DFT results

revPBE gives a nanosheet of ordered W<sub>0.5</sub>Mo<sub>0.5</sub>Se<sub>0.75</sub>S<sub>0.25</sub>Te (remark: doubtful: it includes the strain energy of another functional's geometry) a mixing enthalpy ΔH<sub>mix</sub> with respect to WMoS<sub>2</sub>Te<sub>2</sub> and WMoSe<sub>2</sub>Te<sub>2</sub> in the same 2D structure of -1.120 meV atom⁻¹.